First-principles data

Q: What does r²SCAN give for a dilute C atom occupying a B lattice site (CB) in beta-tungsten monoboride?
A: The dissolution energy at saturation is 2.67 eV and the solute-induced volume change is -0.9 Å³ per solute atom.

Task: estimate the HSE result for the (10-10) surface of Al3Ca3SbSi2O14 (P321) (terminated by O over Ca, from the bulk band edges).
Answer: ionization potential 8.9 eV

Q: What does HSE give for the (210) surface of InGa3Sb4 (P-43m) (ending in half a plane of InGa over Sb, from the bulk band edges)?
A: The E_vac − E_CBM is 4.2 eV.

Q: What does r2SCAN+U give for the (101) surface of KMnF4·H2O (C2/c) (terminated by K over FH)?
A: The change in distance of the outermost K atoms from the slab midplane on relaxation is -0.24 Å.

Task: estimate the r2SCAN with HSE06 band edges result for Al on Zn's site in SrZn2(AsO4)2 (P21/c) (site 4e at 0.08 0.69 0.05).
Answer: number of unpaired electrons in the +1 charge state 0.00, number of unpaired electrons in the 0 charge state 1 and number of unpaired electrons in the -1 charge state 0.00

Q: What does r2SCAN+rVV10 with HSE06 band edges give for interstitial Te in Ga2GeTe (I-42d) (remark: further charges may be stable)?
A: The luminescence band width at 300 K for capture of a hole by the defect with charge -2 is 0.28 eV.

Q: What does r2SCAN with HSE06 band edges give for a Li atom occupying a Ca lattice site (LiCa) in Ca4SrO5 (C2/m) (crystallographic site 4i, (x, y, z) = (0.4, 0, 0.6))?
A: The E_ZPL (electron capture, initial charge 0) is 4.28 eV, the structural relaxation energy after a defect of charge 0 captures an electron is 1.02 eV, the mean energy of the phonons coupled to electron capture by a center of charge 0 is 47 meV, the Huang–Rhys factor S (lower bound, electron capture, q = 0) is 21.5, the configuration-coordinate crossing-point barrier for electron capture by the 0 charge state is 2.59 eV and the luminescence band maximum for radiative capture of an electron by the defect with charge 0 is 3.26 eV.

Task: estimate the HSE result for H at an interstitial site (H_{i}) in PdLaSbO6 (P312).
Answer: (0/+1) donor level above the valence band 2.19 eV, (0/+1) donor level below the conduction band 1.36 eV, (-1/0) acceptor level above the valence band 3.05 eV and (-1/0) acceptor level below the conduction band 0.50 eV

Q: What does r2SCAN+rVV10 with HSE06 band edges give for an I vacancy (VI) in TaI2Cl3 (P-1) (chemical potentials from equilibrium with the compound's decomposition products, position 2i, (x, y, z) = (0.5, 0.61, 0.35)) (remark: further charges may be stable)?
A: The E_f(q = +1, E_F = E_VBM) is -0.38 eV, the E_f(q = 0, E_F = E_VBM) is 0.83 eV and the E_f(q = -1, E_F = E_VBM) is 3.33 eV.

Task: estimate the HSE result for the (010) surface of SrZnTi2O6 (C2/c) (ending in Zn over 2 O and Sr, from the bulk band edges).
Answer: ionization potential 6.8 eV

Task: estimate the r2SCAN+rVV10 with HSE06 band edges result for a Li atom occupying a Mg lattice site (LiMg) in Mg2BaP2 (P-3m1) (growth conditions giving the lowest defect formation energy) (remark: further charges may be stable).
Answer: E_f(q = 0, E_F = E_VBM) 1.14 eV and E_f(q = -1, E_F = E_VBM) 1.40 eV

Task: estimate the DD-RSH-CAM result for a N atom occupying a Ge lattice site (NGe) in Ca3Ge4 (P63/m) (crystallographic site 12i, (x, y, z) = (0.09, 0.35, 0.1)).
Answer: (0/+1) donor level above the valence band 0.58 eV and (0/+1) donor level below the conduction band 0.01 eV

Q: What does r²SCAN give for the (101) surface of Li2CuW2O8 (P-1) (ending in Li over O and O, from the bulk band edges)?
A: The E_vac − E_CBM is 4.8 eV.

Q: What does HSE give for H at an interstitial site (H_{i}) in TiBa4Sb4 (P42/nmc)?
A: The (0/+1) donor level above the valence band is 0.62 eV, the (0/+1) donor level below the conduction band is 0.46 eV, the (-1/0) acceptor level above the valence band is 0.92 eV and the (-1/0) acceptor level below the conduction band is 0.16 eV.

Task: estimate the r2SCAN+U result for the (10-14) surface of NiBa2TeO6 (R-3m) (terminated by half a plane of Ba over O, from the bulk band edges).
Answer: E_vac − E_CBM 1.4 eV

Task: estimate the HSE result for H at an interstitial site (H_{i}) in orthorhombic indium vanadate.
Answer: (0/+1) donor level above the valence band 2.95 eV and (0/+1) donor level below the conduction band 1.76 eV